First-principles data

pristine α-MoO3(010), ligand transfer O* + SF4 → O-SF3* + F*, which hands F to a top Mo atom (originally bonded to 6 O), lateral cell area of 1.29 nm²
functional: r²SCAN+rVV10
remark: not checked against measurements; a lower path may exist; the slab may be too thin
reaction barrier with respect to the adsorbed reactant: 0.69 eV
apparent activation barrier relative to the separated reactants: 0.31 eV
reverse reaction barrier: 0.08 eV
overall barrier height, max(Ej − Ei) for state j after state i: 0.69 eV